Calculated properties

## Al1 Ga3 In2 P4 Sb2 (No. 8)
DFT-PBEsol results
density of states within about 0.4 eV of the Fermi energy: 0.073 states/eV per atom
arithmetic mean of the Voigt and Reuss shear moduli: 32.85 GPa
Hill-averaged Young's modulus: 83.78 GPa
maximum phonon frequency at Γ (simulation cell): 413.4 cm⁻¹
formation energy referenced to the Cm phases of InGa2P2Sb and InAl2P2Sb: 11.04 meV per atom
Poisson's ratio from the Hill-averaged bulk and shear moduli: 0.275

## Ca2 N4 Sn1 Zr1 (No. 10), pressure: 6 GPa
DFT-PBEsol results
remark: without LO-TO splitting
ω_max(Γ): 630 cm⁻¹

## Hf2 S1 Se5 Sn1 (No. 8)
r2SCAN+D3(BJ) results
hole effective mass mh* harmonically averaged over directions: 0.534 m_e

## Pd2AgZn (P-1)
DFT (r2SCAN) results
density of states within about 0.4 eV of the Fermi energy: 0.402 states/eV per atom
maximum phonon frequency at Γ (simulation cell): 222.8 cm⁻¹

## As1 Cd1 N1 Zr1 (No. 166), at the lattice parameters of ThCdNAs
DFT-PBEsol results
mean distance to the closest neighbouring atom: 2.323 angstrom
mean bond length between the Zr site and its 4 nearest neighbours: 2.315 angstrom

## Ag2 Ba1 S2 Se2 Sn1 (No. 5)
PET-OMat-S+D3(BJ) (machine-learned potential) results
bulk modulus: 38 GPa

## Cu2 S3 Se1 Sn1 Zn1 (No. 1), uniaxial [010] strain of +2%
DFT-PBEsol results
remark: without LO-TO splitting
ω_max(Γ): 325 cm⁻¹

## K2 Na1 Nb1 Se4 (No. 121)
DFT (LDA) results
cell volume per atom: 26.9 A^3/atom